Task: estimate the r²SCAN result for CaAgGa6 (P4/mmm).
Answer: shortest Ga–Ga bond length 2.44 Å, Ag–Ga nearest-neighbor distance 2.64 Å and Ca–Ga nearest-neighbor distance 3.37 Å

Q: What does r2SCAN+U give for Cr2MnNi3O24P6 (R3)?
A: The P–O nearest-neighbor distance is 1.49 Å, the Mn–O nearest-neighbor distance is 1.84 Å, the Ni–O nearest-neighbor distance is 1.91 Å and the Cr–O nearest-neighbor distance is 2.01 Å.

Q: What does r2SCAN+rVV10 give for Cs2ScSe4Y (P-3m1)?
A: The Sc–Se nearest-neighbor distance is 2.77 Å, the Y–Se nearest-neighbor distance is 2.86 Å and the Cs–Se nearest-neighbor distance is 3.53 Å.

Q: What does r²SCAN give for HfSn4Ti6 (R-3m)?
A: The shortest Ti–Ti bond length is 2.79 Å, the Hf–Sn nearest-neighbor distance is 2.83 Å and the Ti–Sn nearest-neighbor distance is 2.85 Å.